Simulation summary

Ni2KP4 (101) (I4/mmm) (ISPIN = 1) was studied in r²SCAN, where its surface energy equals 0.66 J m-2.
Al4Ti18Mg2C15 (001) (C2/m) was studied in r²SCAN, where its surface energy equals 0.96 J m-2.